DFT results

When a Ga vacancy next to F substituting for N (VGa–FN) in wurtzite gallium(III) nitride (charge +2, spin 3/2, about Cs symmetry, nucleus: Ga with 4 N at 1.93 to 1.94 Å, 1.93 Å from the atom with the most spin, mean of 2 alike, the higher in isotropic coupling's size of 2 such) is calculated with r2SCAN on HSE06 geometries (remark: a state with opposed spins is lower; the ground state is unsure), the ⁶⁹Ga quadrupolar coupling constant C_Q is 7.90 MHz and the net unpaired spin inside the atomic Voronoi polyhedron is -0.006 electrons.